First-principles data

According to LDA, Tl2SbBi (space group P4/mmm) (remark: doubtful) has a mean Fermi velocity of 6.098 10⁵ m/s.
According to r²SCAN, Ag3In (space group P-3m1) ((0001) in-plane biaxial strain of +2.4%, no out-of-plane cell relaxation) (remark: doubtful) has a mean Fermi velocity of 11.83 10⁵ m/s.
At the optB88-vdW level, CoMn (space group Pmmn) (remark: doubtful) shows a mean Fermi velocity of 2.421 10⁵ m/s.
According to revPBE, Ta2CuAl (space group Pmmm) (remark: doubtful) has a mean Fermi velocity of 3.742 10⁵ m/s.
According to rev-vdW-DF2, GaAs (gallium monoarsenide) (space group P63/mmc) has a mean Fermi velocity of 3.857 10⁵ m/s.
According to LDA (VWN), CuI2 (copper diiodide) (space group P4/mmm) has a mean Fermi velocity of 5.619 10⁵ m/s.
According to PBEsol, TiNbRu2 (space group Fm-3m) has a mean Fermi velocity of 3.422 10⁵ m/s, a shear modulus (Hill average) of 73.20 GPa, a Young's modulus (Hill average) of 199.8 GPa, an elastic constant C11 of 323.0 GPa, an elastic constant C12 of 207.2 GPa and an elastic constant C44 of 85.65 GPa.
According to PBE+D2, LiAsSe2 (space group P4/mmm) has a mean Fermi velocity of 3.516 10⁵ m/s and an energy relative to the Cc structure of 80.83 meV/atom.
According to r²SCAN, NiCu2 (space group I4/mmm) has a mean Fermi velocity of 5.481 10⁵ m/s.
According to LDA, La2ScTi (space group Pmm2) has a mean Fermi velocity of 1.728 10⁵ m/s.
According to PBE, NiCu (space group Pm-3m) (P = 12 GPa) has a mean Fermi velocity of 2.208 10⁵ m/s and a largest spin moment on one atom of 0.153 μB.
At the TPSS level, ZrN (zirconium(III) nitride) (space group Fm-3m) (cell parameters taken from NbN) (remark: doubtful) shows a mean Fermi velocity of 11.24 10⁵ m/s.